HSE predicts that a phosphorus dopant on an oxygen site (P_O) in wurtzite ZnO (total magnetic moment 1 μB for q = +6 and 0 μB for q = +5) (remark: it has rearranged away from the named sites; the same atoms are lower as another defect; an unsure charge correction; one vibration describes it poorly; from an extrapolated curve; such barriers missed their lab check, and real ones can be far lower) has a classical electron trapping barrier from configuration-coordinate potential energy curves, defect charge +6 before capture of 1.72 eV. r2SCAN+rVV10 on r2SCAN geometries gives the recoil ejection of Ni from the surface of NiO(100) surface without adsorbates (T = 0 K, cell area A = 1.38 nm², outward recoil ⊥ surface, Ni bound to 5 substrate O atoms, height −0.01 Å relative to the topmost atom) (remark: not checked against measurements) a neutral Ni removal energy at frozen geometry of 8.30 eV. HSE gives Se on Si's site next to interstitial Cl in diamond cubic Si [Fd-3m] (net spin 0 μB at charge +1 and 1 μB at charge 0) (remark: it has rearranged away from the named sites; depends on the cell's size; such values missed their lab check) a PL FWHM (0 K, hole capture, initial charge 0) of 0.05 eV. HSE gives the boron-lithium pair (B_Al–Li_Al) in wurtzite AlN [#186] (charge -1, spin 1/2, about C1 symmetry, nucleus: Al with 4 N at 1.87 to 1.95 Å, 1.95 Å from the atom with the most spin) an aluminum-27 nuclear quadrupole coupling eQV_zz/h of 5.52 MHz, an EFG asymmetry parameter η of 0.27, a ∫(ρ↑ − ρ↓) dV over the atom's Voronoi cell of -0.001 electrons, a N_s↑ − N_s↓ in the atom's PAW sphere of -0.003 electrons, a p-orbital spin population in the atom's PAW sphere of -0.005 electrons and a N_d↑ − N_d↓ in the atom's PAW sphere of 0.003 electrons. r²SCAN gives a Zn atom (bonded to 3 O; to 4 O without the defect; 2.75 Å from the defect) at an O vacancy (charge 0; the missing O was bonded to 1 Ga and 3 Zn; nearest metals Ga at 1.6 Å, Zn at 1.7 Å, Zn at 2.6 Å, Zn at 2.8 Å and Ga at 3.2 Å) in non-crystalline Ga-Zn oxide of metal composition Ga:Zn = 1:5 (remark: such values missed their lab check; a learned potential made the glass) an electric quadrupole interaction constant C_Q(⁶⁷Zn) of 58.8 MHz and an EFG asymmetry parameter η of 0.33. HISS gives an O vacancy near the interface of SiO₂ on polar GaN surfaces (1.1 Å into the amorphous SiO2 from interface 2, the N face, (000-1), of GaN against SiO2, total charge 0, reaction: Si-Si + H2 → Si-H + H-Si) (remark: one path at one site in one model; not checked against measurements) a forward reaction barrier of 2.68 eV, a reverse activation energy of 2.09 eV and an energy change of the reaction (products minus reactants) of 0.59 eV. RPBE on r2SCAN geometries gives K replacing Ti in TiRu [Pm3̄m] (chemical-potential range limited by precipitation of the pure elements or by vacancies forming spontaneously, without other compounds as competing phases) (remark: not checked against measurements; may not be converged with the cell's size) a K impurity formation energy in the Ru-rich limit, referenced to bulk K of 5.23 eV and a K impurity formation energy in the Ti-rich limit, referenced to bulk K of 6.71 eV. HSE predicts that the phosphorus-phosphorus pair (P_N–P_N) in wurtzite GaN [#186] (charge +1, spin 1/2, about Cs symmetry, nucleus: Ga with 3 N at 1.92 Å and 1 P at 2.29 Å, 2.29 Å from the atom with the most spin, mean of 2 alike) (remark: this charge is never the stable one) has a ⁶⁹Ga nuclear quadrupole coupling eQV_zz/h of 26.3 MHz, an EFG asymmetry parameter η of 0.10, a ∫(ρ↑ − ρ↓) dV over the atom's Voronoi cell of 0.055 electrons, a N_s↑ − N_s↓ in the atom's PAW sphere of 0.003 electrons, a p-orbital spin population in the atom's PAW sphere of 0.031 electrons and a N_d↑ − N_d↓ in the atom's PAW sphere of 0.011 electrons. r²SCAN predicts that an added cobalt atom in amorphous silicon oxycarbide with 9% C and no H (0 charge state, average over supercells) (remark: the glass is a bond-switching model; an electronic state is unsure) has a Bader charge of Co at the highest-energy point of the migration path of 0.10 e, a transition-state total magnetic moment for migration of 1.7 μ_B, a d_min(Co–X), X = any atom, migration saddle point of 2.03 Å and a deformation energy of the glass at the diffusion transition state of 2.33 eV. harmonic transition-state theory on r2SCAN+rVV10//rev-vdW-DF2 predicts that the reaction Al(C2H5)I2* → AlI2* + C2H5* on Al-terminated D023-ZrAl3(110) (remark: the same calculation in rev-vdW-DF2 missed its lab check on barriers; the saddle has no imaginary mode on a rigid slab) has a log10(k_1/s⁻¹), forward step, T = 200 °C of 9.7, a log10(k_1/s⁻¹), forward step, T = 300 °C of 10.1, a log10(k_1/s⁻¹), forward step, T = 400 °C of 10.4, a log10 of the reverse rate constant in s⁻¹ at 300 °C, per site at unit coverages of 10.8 and a log10 γ at 300 °C, γ = reaction probability per gas-surface collision of 0.0. HSE06-D3(BJ)//r2SCAN+rVV10 predicts that the reaction O-AlEt2* + H2 → O-AlHEt* + C2H6 (co-reactant's ligand exchange; following O-H* + AlEt3 → O-AlEt2* + C2H6; the grafted Al is bonded to one O and one OH of the surface) on α-cristobalite SiO₂(101) surface with 4.9 single silanol groups/nm² (cell area 1.63 nm²) has a slab LUMO energy relative to vacuum after the reaction step (any gaseous product removed) of -1.47 eV. optB88-vdW//rev-vdW-DF2 predicts that Co(CO)₃(NO)(a) → Co(CO)₃(a) + NO(a), CoSi₂(110), Co/Si termination (remark: the same calculation in rev-vdW-DF2 missed its lab check; a bond is so stretched that an adsorbate may be little more than its pieces; a ligand is bound by another atom than usual; the saddle has no imaginary mode on a rigid slab; it probably has a faster way to split; the top lies below the separated reactants or products) has an E_a from the adsorbed reactant of -0.01 eV. rev-vdW-DF2 gives (CH₃)₂NNH₂* → CH₃N(CH₂)NH₂* + H* on Ru(0001) at an hfac precoverage of 1.3 nm⁻² (1.59 nm² cell, hfac: hexafluoroacetylacetonate) (remark: this method missed its lab check on clean surfaces' barriers) an E_a from the adsorbed reactant of 0.55 eV. CCSD(T)//ωB97X-D3(BJ) predicts that the gas-phase dissociative electron attachment e⁻ + CrO2H(NMe2) → CrO2H + NMe2⁻ (remark: not checked against measurements; some of this molecule's thresholds have a large triples correction) has a thermochemical threshold at 0 K of 3.29 eV. r²SCAN predicts that an In atom (bonded to 6 O; 3.70 Å from the defect) at an O vacancy with one H 4.2 Å away (charge -1; as H on metal; the missing O was bonded to 1 In and 2 Ga; the metals nearest to the vacant site are Zn at 1.7 Å, In at 1.8 Å, In at 2.3 Å, In at 2.4 Å and Ga at 3.5 Å) in amorphous 4:1:1 indium-gallium-zinc oxide (remark: not checked against measurements; a learned potential made the glass; metals trap two of the electrons, and in HSE06 such forms are almost never as stable as charge +1; without the cell's charged background, about 0.2 eV higher per unit of positive charge; with the core hole its sign may differ) has an initial-state contribution to the In 1s binding energy shift from the average over In atoms in the defect-free film of 0.08 eV and a ΔE_B(In 1s, initial state) with respect to the same site in the defect-free cell of -0.06 eV. RPBE + transition-state theory with a kT/h prefactor gives a dangling-bond C adatom (hollow site, Si3 backbonds) near SiO₂/4H-SiC on the polar faces, model 3 (0.5 Å into the amorphous SiO2 from interface 1, the Si face, (0001), of 4H-SiC against SiO2, total charge 0, reaction: C-H → H in one of that atom's back bonds) (remark: one path at one site in one model; the same calculation in HSE06 missed its lab check) a log10 of the ZPE-corrected forward rate constant in s⁻¹ at 125 °C of -36.5 and a log10 of the ZPE-corrected forward rate constant in s⁻¹ at 400 °C of -16.1. r2SCAN+rVV10 predicts that an F atom (in F5W; bonded to W, and to In of the surface; one of 2 alike) of the adsorbed product of the step O-H* + WF6 → O-WF5* + HF on hydroxylated cubic bixbyite In₂O₃(111) (3.4 bridging OH/nm²) (areal coverage of 0.56 per square nanometer) (remark: the product may have lower forms) has a F-W bond distance of 1.92 Å, a r(F_ads–In_surf) of 2.33 Å and a z coordinate relative to the highest non-hydrogen atom of the slab without adsorbate of 0.8 Å. one-shot HSE06 on r2SCAN+rVV10 orbitals and geometries gives a free-standing (100) film of 6 cation layers cut from cubic (fluorite, Fm-3m) CeO2 (at +2% biaxial strain, bare) (remark: not checked against measurements; one-shot gaps come out too wide in this compound; the k-mesh can miss a band edge) an electron affinity averaged over both surfaces of 3.60 eV and a calculated band gap E_g (counting any surface states) of 4.06 eV. rev-vdW-DF2//r2SCAN+rVV10 predicts that the removal of one surface atom as AsF3(g) on initially bare GaAs(110), after adsorbing 13.3 F per nm² (1.35 nm² cell) (remark: not checked against measurements; a rebuilt layer, which a real surface needn't reach; an upper bound) has an energy required for removal at the least strongly held site found, any ligands being taken from the surface of 2.78 eV. r2SCAN on r2SCAN+rVV10 geometries predicts that an F atom (in F2N; bonded to N; one of 2 alike) of reacted NF3 (split into F2N (on Ge) and F (on Ge)) on germanium (100) surface (2×1) whose dimers each carry one hydrogen atom and one OH group, with all the groups on the same side of the row (areal coverage of 0.78 per square nanometer) (remark: other products may be lower) has a net Bader charge of the fluorine atom in the ground state of -0.37 e. transition-state theory on PBEsol predicts that a lone Sb adatom on stepped Rh(111) at the B step (triangular microfacet) (remark: the same calculation in r2SCAN+rVV10 missed its lab check on barriers) has a hopping rate per path along the step edge, at its foot, at 25 °C of 23 s⁻¹, a hopping rate per path along the step edge, at its foot, at 100 °C of 3500 s⁻¹, a hopping rate per path along the step edge, at its foot, at 250 °C of 1.1e+06 s⁻¹ and a hopping rate per path along the step edge, at its foot, at 400 °C of 2.6e+07 s⁻¹. r2SCAN ΔSCF predicts that the nitrogen-phosphorus pair (N_O–P_Si) in Hf1 O4 Si1 [#141] (charge 0, atom: P with 1 N at 1.55 Å and 3 O at 1.57 to 1.58 Å, part of the defect) (remark: such values missed their lab check, which had only other elements) has a P 2p binding energy minus that of phosphorus substituting for silicon in charge state +1 of -1.49 eV, an initial-state term of ΔE_B(P 2p) (reference: P on the Si site, defect charge +1) of -1.25 eV and a final-state component of the P 2p CLS (vs. P_Si with q = +1) of -0.24 eV. r²SCAN gives a single oxygen vacancy with an added NH unit near the amorphous HfO₂/amorphous InGa₃Zn₂O₈ heterointerface (within non-crystalline HfO₂, 0.2 Å from interface no. 1) (remark: one site in one model; shallow levels aren't counted; the passivant doesn't stay bonded at the defect; includes a wider rearrangement of the stack; a more oxidized form may be more stable) a stable charge state at the VBM of amorphous InGa₃Zn₂O₈ of 6 e and a thermodynamically stable charge state for E_F at the a-InGa₃Zn₂O₈ CBM of 4 e. HSE06 on r2SCAN geometries gives an O atom (bonded to 4 Zn; 2.87 Å from the defect) at interstitial H (charge -1; as a hydroxyl; nearest metals Ga at 2.4 Å, In at 2.5 Å, Ga at 2.5 Å, Zn at 2.6 Å and Zn at 2.6 Å) in amorphous 5:1:6 indium-gallium-zinc oxide (remark: such values missed their lab check; a learned potential made the glass; it may ionize in a larger cell; metals trap two of the electrons, and in HSE06 such forms are almost never as stable as charge +1; includes a lasting rearrangement of the glass) a ¹⁷O quadrupolar coupling constant C_Q of 1.63 MHz.